Computed values

Crystal	Space group	Theory	Result
monoclinic Rb₂Li₂ZrSe₄	C2/m	r2SCAN+rVV10	density of states effective mass for electrons 1.4 m_e; effective density of states for electrons at T = 300 K 4.3e+19 cm⁻³; gap to the next-higher conduction band 1.14 eV; mh* 0.75 m_e; density-of-states mass md* for holes 1.8 m_e; effective density of states in the valence band at 300 K 6.1e+19 cm⁻³
orthorhombic YbPdGa₂	Cmcm	r2SCAN	ε2 at 0.5 eV excluding the intraband (Drude) term 95; ε2 at 0.75 eV excluding the intraband (Drude) term 58; ε2 at 1 eV excluding the intraband (Drude) term 29; ε2 at 1.25 eV excluding the intraband (Drude) term 24; ε2 at 1.5 eV excluding the intraband (Drude) term 21; ε2 at 2 eV excluding the intraband (Drude) term 16